First-principles data

compound & space group & system & method & remark & result \\
\hline
β-Ga2O3 & C2/m & In on Ga's site next to Sn on Ga's site, charge +1, on the Ga site with 6 O at 1.94 to 2.07 Å & r²SCAN & such values missed their lab check & initial-state chemical shift of the O 1s binding energy with respect to the defect-free host, averaged over 2 atoms located 1.4 Å from the center of the defect 0.68 eV; oxygen 1s initial-state core-level shift (CLS) in binding energy with respect to the pristine crystal, for the one atom with the lower value among 2 inequivalent types 2.5 Å from the center of the defect 0.33 eV; O 1s BE shift vs. defect-free bulk in the initial-state approximation (single atom 2.5 Å from the defect centre, higher-valued of 2 environments at this distance) 0.79 eV; oxygen 1s initial-state core-level shift (CLS) in binding energy with respect to the pristine crystal, for the one atom with the lower value among 2 inequivalent types 2.6 Å from the center of the defect 0.34 eV; O 1s BE shift vs. defect-free bulk in the initial-state approximation (single atom 2.6 Å from the defect centre, higher-valued of 2 environments at this distance) 0.70 eV; oxygen 1s initial-state core-level shift (CLS) in binding energy with respect to the pristine crystal, for the one atom with the lower value among 2 inequivalent types 3.3 Å from the center of the defect 0.16 eV \\
AlN(101̄0) facet whose top Al atoms each carry one OH and whose top N atoms each carry one H & - & etch step *Al + *OH + HF(g) + NH3(g) → *Al-F + H2O(g) + NH3(g) (HF turning OH into H2O, with NH3 as the proton's relay), 0.93 nm² cell & RPBE//r2SCAN+rVV10 & not checked against measurements; the surface is metastable, as it has a lower form & total binding energy of the two coadsorbed reactants relative to the free molecules and surface (negative if bound) -0.50 eV; ΔE_rxn with reactants and products at infinite separation -0.51 eV; relative energy of the adsorbed product state (separated reactants = 0) -0.50 eV; ΔE_des for removal of both gas-phase products -0.01 eV \\
clean anatase TiO₂(101) surface & - & surface Ti atom (bonded to 5 O, and to N of the adsorbate; 0.3 Å below the adsorbate-free surface's top heavy atom) beside the adsorbed product of the step Ta(NMe2)5 → Ta(NMe2)4* + NMe2*, coverage 0.86 per nm² & PBEsol ΔSCF on r2SCAN+rVV10 geometries & its lab check passed, but had no case like this; its calibration, in a metal, may not carry over; the product may have lower forms; less sure, as electrons probably drifted into a level that the hole pulls down; less sure for a transition metal in a compound & EB(Ti 2p3/2) (adsorbate-free surface E_vac = 0, calibrated to one experimental line) 462.39 eV \\
zinc-blende SiGe & F-43m & Au on Si's site, an ordered alloy, in its lowest form at each charge & HSE & the spin is unsure; it may have changed its form; not checked against measurements & defect level E(0/-1) − Ev in the most stable orientation, uniaxially stressed along [110] to -1% strain 0.450 eV \\
sinoite (Si₂N₂O) & - & Sc replacing Si, net spin 2 μB at charge +1 and 1 μB at charge 0 & HISS & such values missed their lab check & vertical transition energy for radiative electron capture, initial charge state +1 5.79 eV; optical ionization energy (vertical) for hole detrapping from charge +1 1.64 eV \\
third transition state in the aqueous cleavage of the Si-Si bond of Si(SiH3)(OH)2-SiH3 (a cluster model of silicon) by F⁻ & - & 2 further explicit waters, etchant at 1 mol/L, associative path; at this point: H transfer & B3LYP-D4/C-PCM & - & Si–Si distance to the leaving group 4.078 Å; imag. freq. (abs. value) 785 cm-1 \\
In-Ga-Zn oxide (amorphous, 2:3:1 metal atomic ratio) & - & O atom (bonded to 1 Ga and 3 Zn; 3.38 Å from the defect) at interstitial H (charge +1; as a hydroxyl; nearest metals Ga at 2.5 Å, Ga at 2.6 Å, Ga at 2.6 Å, Zn at 2.7 Å and In at 2.8 Å) & LAK on r2SCAN geometries & such values missed their lab check; a learned potential made the glass & ¹⁷O QCC (C_Q) -1.25 MHz \\
In-Ga-Zn oxide (amorphous, 1:1:4 metal atomic ratio) & - & Zn atom (bonded to 4 O; to 5 O without the defect; 2.46 Å from the defect) at an O vacancy holding one H (charge +1; as H on metal; the missing O was bonded to 2 Ga and 2 Zn; nearest metals Ga at 1.8 Å, Ga at 1.9 Å, Zn at 2.5 Å, Zn at 2.7 Å and Zn at 3.3 Å) & r²SCAN & not checked against measurements; a learned potential made the glass; includes a lasting rearrangement of the glass; without the cell's charged background, about 0.2 eV higher per unit of positive charge; with the core hole its sign may differ & initial-state contribution to the Zn 1s binding energy shift from the average over Zn atoms in the defect-free film 0.10 eV; defect-induced initial-state shift in the Zn 1s binding energy of the same atom 0.18 eV \\
lone Hf adatom at a square-microfaceted A step on Rh(111) & - & - & transition-state theory on r2SCAN+rVV10 with PBEsol's prefactor & this method missed its lab check on barriers; the slab's magnetism may be an artefact & terrace site-to-site jump frequency per path at 25 °C 1.1e+07 s⁻¹; terrace site-to-site jump frequency per path at 100 °C 1.2e+08 s⁻¹; terrace site-to-site jump frequency per path at 250 °C 1.9e+09 s⁻¹; terrace site-to-site jump frequency per path at 400 °C 8.9e+09 s⁻¹ \\
polar o-HfO₂ with 6.25% of the cations replaced by Ba and 3.12% of the O sites left vacant as compensation & - & (111) film at +2% biaxial strain, one quasi-random Hf30Ba2O62 cell, single domain, axis 1 the long one and 3 along the polarization as counted from fluorite & r2SCAN+rVV10 & not checked against measurements; functionals disagree widely & piezoelectric modulus e33 -1.30 C/m2 \\
gaseous SiF3(OPh) & - & name: trifluoro(phenoxy)silane & binary-encounter-Bethe (BEB) theory on G0W0 levels//ωB97X-D3(BJ) & not checked against measurements & peak position of the electron-impact ionization cross section 88 eV \\
Pd diffusion along the coincidence interface of Rh(111) with Al-terminated α-Al₂O₃(0001) & - & matched at 3:1 surface cells, rotated by 30°, Al2O3 strained by -2.2% and -2.2% & r²SCAN & this method missed its lab check; an idealized interface; the cell's two interfaces act on each other across the thin layer & segregation energy from the energetically most favorable site in bulk rhodium (negative if exothermic) -0.19 eV \\